At the PBEsol level, tetragonal ScNi2P2 [I4/mmm] shows a DOS within ~0.2 eV of EF of 0.299 states/eV per atom, a GH of 84.06 GPa, an E_VRH of 217.3 GPa, an elastic stiffness c11 of 284.4 GPa, an elastic stiffness c12 of 81.77 GPa and an elastic stiffness c13 of 136.5 GPa.
At the OFR2 level, trigonal BaScCu2Ge2 [P-3m1] shows a DOS within ~0.2 eV of EF of 0.400 states/eV per atom.